Ag2PdF6 [P-31m] was studied in r2SCAN shifted to the HSE06 gap, where its calculated excess of the optical onset over the energy gap equals 0.04 eV, its threshold energy for direct absorption of 10 per micrometer equals 2.33 eV, its α_direct at λ = 589 nm equals 0.00 per μm and its ideal solar cell efficiency for a 0.5 μm thick absorber with direct absorption only equals 15.9 %.